Within PET-OMAD-S (machine-learned potential), triclinic SrPtSbAs in P-1 is found to have a K0 of 74 GPa.

trigonal AlGaN2 in P-3m1 was studied in optPBE-vdW, where its K0 equals 230 GPa.

NbMoC2 in P-6m2 was studied in PBEsol, where its K0 equals 326 GPa.

Within PET-OMat-S (machine-learned potential), tetragonal V4Re5 in I4/mmm is found to have a K0 of 275 GPa.